First-principles data

At the PBEsol on HSE06 geometries level, the (Mg$_\text{B}$–C$_\text{N}$) defect complex in B1 N1 (space group F$\bar{4}$3m, #216) (spin-1/2 center with charge +1 and roughly C1 symmetry) (remark: probably depends on the cell's size) shows a net spin on all the B atoms of 0.05 electrons, a net spin on all the C atoms of 0.02 electrons, a net spin on all the Mg atoms of 0.02 electrons and a net spin on all the N atoms of 0.91 electrons. According to DD-PBE0 on HSE06 geometries, the (H$_\text{i}$–B$_\text{Si}$) defect complex in zircon-type HfSiO$_{4}$ (spin-1/2 center with charge -1 and roughly C1 symmetry) (remark: this charge is never the stable one) has a net spin on all the B atoms of 0.44 electrons, a net spin on all the H atoms of 0.00 electrons, a net spin on all the Hf atoms of 0.07 electrons, a net spin on all the O atoms of 0.33 electrons and a net spin on all the Si atoms of 0.15 electrons.